1. TlOsBr$_6$ (#15): r²SCAN+rVV10 elastic modulus c$_{44}$ 6.6 GPa, elastic modulus c$_{55}$ 6.1 GPa, elastic modulus c$_{66}$ 11.0 GPa, elastic modulus c$_{15}$ -1.8 GPa, elastic modulus c$_{25}$ -2.3 GPa, elastic modulus c$_{35}$ 5.1 GPa
2. CaPtBi (#216): r²SCAN+rVV10 elastic modulus c$_{11}$ 128 GPa, elastic modulus c$_{12}$ 49.3 GPa, elastic modulus c$_{44}$ 24.0 GPa
3. CePdSb$_2$ (#129): r²SCAN elastic modulus c$_{11}$ 109 GPa, elastic modulus c$_{12}$ 42.7 GPa, elastic modulus c$_{13}$ 39.9 GPa, elastic modulus c$_{33}$ 90.5 GPa, elastic modulus c$_{44}$ 31.6 GPa, elastic modulus c$_{66}$ 33.0 GPa
4. VO(SeO$_3$)·H$_2$O (#2): r²SCAN+U+rVV10 elastic modulus c$_{44}$ 26.7 GPa, elastic modulus c$_{55}$ 23.8 GPa, elastic modulus c$_{66}$ 31.2 GPa, elastic modulus c$_{14}$ -7.6 GPa, elastic modulus c$_{15}$ 0.4 GPa, elastic modulus c$_{16}$ 6.1 GPa
5. barium metaplumbate (BaPbO$_3$) (#74): r²SCAN elastic modulus c$_{11}$ 204 GPa, elastic modulus c$_{12}$ 64.2 GPa, elastic modulus c$_{13}$ 80.1 GPa, elastic modulus c$_{22}$ 200 GPa, elastic modulus c$_{23}$ 79.5 GPa, elastic modulus c$_{33}$ 213 GPa
6. Ba$_2$GaAsN (#11): r²SCAN+rVV10 elastic modulus c$_{44}$ 22.7 GPa, elastic modulus c$_{55}$ 25.3 GPa, elastic modulus c$_{66}$ 20.3 GPa, elastic modulus c$_{15}$ 8.5 GPa, elastic modulus c$_{25}$ -6.2 GPa, elastic modulus c$_{35}$ 8.3 GPa
7. LaPd$_2$Cu$_3$ (#65): r²SCAN elastic modulus c$_{11}$ 207 GPa, elastic modulus c$_{12}$ 86.3 GPa, elastic modulus c$_{13}$ 82.3 GPa, elastic modulus c$_{22}$ 201 GPa, elastic modulus c$_{23}$ 87.9 GPa, elastic modulus c$_{33}$ 223 GPa
8. CaZn2WN4 (Pmn21): r²SCAN elastic modulus c$_{11}$ 225 GPa, elastic modulus c$_{12}$ 122 GPa, elastic modulus c$_{13}$ 106 GPa, elastic modulus c$_{22}$ 165 GPa, elastic modulus c$_{23}$ 79.6 GPa, elastic modulus c$_{33}$ 200 GPa
9. Ba3LaAl8 (R3m): r²SCAN elastic modulus c$_{11}$ 99.2 GPa, elastic modulus c$_{12}$ 24.6 GPa, elastic modulus c$_{13}$ 25.6 GPa, elastic modulus c$_{33}$ 99.5 GPa, elastic modulus c$_{44}$ 37.2 GPa, elastic modulus c$_{14}$ 0.5 GPa
10. Ag2ZnSnTe4 (I-4): r²SCAN+rVV10 elastic modulus c$_{11}$ 59.7 GPa, elastic modulus c$_{12}$ 40.3 GPa, elastic modulus c$_{13}$ 40.5 GPa, elastic modulus c$_{33}$ 57.3 GPa, elastic modulus c$_{44}$ 21.3 GPa, elastic modulus c$_{66}$ 21.9 GPa
11. Sr$_2$Pd$_3$P$_3$ (#71): r²SCAN elastic modulus c$_{44}$ 47.1 GPa, elastic modulus c$_{55}$ 57.2 GPa, elastic modulus c$_{66}$ 45.0 GPa
12. Ba$_3$CuPtO$_6$ (#15): r²SCAN elastic modulus c$_{44}$ 43.6 GPa, elastic modulus c$_{55}$ 64.2 GPa, elastic modulus c$_{66}$ 36.4 GPa, elastic modulus c$_{15}$ 9.7 GPa, elastic modulus c$_{25}$ -8.2 GPa, elastic modulus c$_{35}$ -2.3 GPa
13. BiSn$_3$S$_6$ (#11): r²SCAN+rVV10 elastic modulus c$_{44}$ 14.0 GPa, elastic modulus c$_{55}$ 20.0 GPa, elastic modulus c$_{66}$ 28.4 GPa, elastic modulus c$_{15}$ 5.5 GPa, elastic modulus c$_{25}$ 6.9 GPa, elastic modulus c$_{35}$ 1.3 GPa
14. Sr$_2$TiWO$_6$ (#2): r²SCAN+U elastic modulus c$_{45}$ 9.0 GPa, elastic modulus c$_{46}$ 9.7 GPa, elastic modulus c$_{56}$ 10.9 GPa
15. Ba$_2$Sn$_3$S$_8$ (#12): r²SCAN+rVV10 elastic modulus c$_{44}$ 19.3 GPa, elastic modulus c$_{55}$ 27.4 GPa, elastic modulus c$_{66}$ -0.3 GPa, elastic modulus c$_{15}$ 0.1 GPa, elastic modulus c$_{25}$ 2.7 GPa, elastic modulus c$_{35}$ -0.1 GPa
16. HfPd$_4$Al$_3$ (#166): r²SCAN elastic modulus c$_{11}$ 233 GPa, elastic modulus c$_{12}$ 135 GPa, elastic modulus c$_{13}$ 138 GPa, elastic modulus c$_{33}$ 219 GPa, elastic modulus c$_{44}$ 40.2 GPa, elastic modulus c$_{14}$ -27.2 GPa
17. Ba4Co6F19 (C2): r²SCAN+U elastic modulus c$_{11}$ 109 GPa, elastic modulus c$_{12}$ 46.5 GPa, elastic modulus c$_{13}$ 49.8 GPa, elastic modulus c$_{22}$ 90.6 GPa, elastic modulus c$_{23}$ 45.4 GPa, elastic modulus c$_{33}$ 112 GPa
18. Sc$_3$Ir$_4$Zn (#123): r²SCAN elastic modulus c$_{11}$ 292 GPa, elastic modulus c$_{12}$ 137 GPa, elastic modulus c$_{13}$ 136 GPa, elastic modulus c$_{33}$ 305 GPa, elastic modulus c$_{44}$ 93.7 GPa, elastic modulus c$_{66}$ 106 GPa
19. GeSiSe$_3$ (#12): r²SCAN+rVV10 elastic modulus c$_{11}$ 74.7 GPa, elastic modulus c$_{12}$ 6.2 GPa, elastic modulus c$_{13}$ 9.0 GPa, elastic modulus c$_{22}$ 115 GPa, elastic modulus c$_{23}$ 14.4 GPa, elastic modulus c$_{33}$ 23.9 GPa
20. La$_3$Si$_5$ (#63): r²SCAN elastic modulus c$_{44}$ 43.2 GPa, elastic modulus c$_{55}$ 43.4 GPa, elastic modulus c$_{66}$ 42.9 GPa
21. Ba$_4$Mg$_3$In (#123): r²SCAN elastic modulus c$_{11}$ 27.0 GPa, elastic modulus c$_{12}$ 14.1 GPa, elastic modulus c$_{13}$ 14.6 GPa, elastic modulus c$_{33}$ 25.3 GPa, elastic modulus c$_{44}$ 19.0 GPa, elastic modulus c$_{66}$ 19.3 GPa
22. Sc$_4$P$_3$ (#220): r²SCAN elastic modulus c$_{11}$ 195 GPa, elastic modulus c$_{12}$ 60.2 GPa, elastic modulus c$_{44}$ 45.6 GPa
23. Y$_6$Pt$_2$Se$_3$S (#12): r²SCAN elastic modulus c$_{44}$ 39.2 GPa, elastic modulus c$_{55}$ 37.3 GPa, elastic modulus c$_{66}$ 39.3 GPa, elastic modulus c$_{15}$ -11.5 GPa, elastic modulus c$_{25}$ 11.2 GPa, elastic modulus c$_{35}$ -1.3 GPa
24. Zr$_4$C$_3$ (#12): r²SCAN elastic modulus c$_{44}$ 127 GPa, elastic modulus c$_{55}$ 127 GPa, elastic modulus c$_{66}$ 127 GPa, elastic modulus c$_{15}$ -14.9 GPa, elastic modulus c$_{25}$ -1.2 GPa, elastic modulus c$_{35}$ -11.6 GPa